Calculated properties

| Compound | Space group | System | Functional | Remark | Result | measured |
|---|---|---|---|---|---|---|
| NiPbF<sub>6</sub> | No. 148 | - | r2SCAN | - | a-axis length 5.105 angstrom; lattice constant c 14.20 angstrom | a = 5.21, c = 14 Å (LiSbF6 type, 298 K) |
| HfNi<sub>2</sub>ZnAl<sub>4</sub> | No. 139 | - | r2SCAN+rVV10 | - | electronic DOS in a window of about ±0.4 eV centered on the Fermi energy 0.361 states/eV per atom | - |
| Sc<sub>5</sub>SiSe<sub>4</sub> | - | (100)-oriented film, about 9 Å thick ({310} on the underlying cubic axes) | HSE12s | - | calculated band gap 0.00 eV | - |
| Pb<sub>4</sub>CdS<sub>3</sub>Se<sub>2</sub> (11-20) surface | No. 160 | 6.2 Å film | HSE06 | doubtful: the cell's symmetry or starting geometry may have kept it from a lower structure | calculated direct gap E<sub>g</sub>,dir 1.391 eV | - |
| PtNi<sub>3</sub>Al<sub>4</sub> (100) surface | No. 139 | 8.2 Å film | r2SCAN | - | work function φ 4.81 eV | - |
| MgZrPdCu (110) surface | No. 216 | 9.1 Å film | optB88-vdW | - | calculated band gap 0.00 eV | - |
| Si<sub>3</sub>Ge<sub>2</sub>Sn | No. 6 | point defect Sn<sub>Si</sub><sup>×</sup> (site 3 of 6), 24-atom cell, from the pure elements | HSE06 | doubtful: it includes the strain energy of another functional's geometry | E<sub>form</sub> 0.24 eV | - |
| LaIr2SnGe | P4/nmm | In substituting for Ge, 1 in 8 | optB88-vdW | - | electronic DOS in a window of about ±0.4 eV centered on the Fermi energy 0.593 states/eV per atom | - |
| MoCrC2 | P-3m1 | - | MS-PBEl | - | electronic DOS in a window of about ±0.4 eV centered on the Fermi energy 0.470 states/eV per atom | - |
| Pt7Ni4 | P-1 | (100) surface, 4.5 Å film | PBEsol | - | calculated band gap 0.00 eV | - |
| CaLaCuGa | No. 216 | - | r2SCAN+SOC | - | electronic DOS in a window of about ±0.2 eV centered on the Fermi energy 0.640 states/eV per atom; Fermi velocity averaged over the Fermi surface 4.515 10⁵ m/s | - |
| Ti<sub>3</sub>MoCo<sub>2</sub>Si<sub>3</sub> (010) surface | No. 38 | 16.1 Å film | r2SCAN | - | electronic DOS in a window of about ±0.2 eV centered on the Fermi energy 0.662 states/eV per atom | - |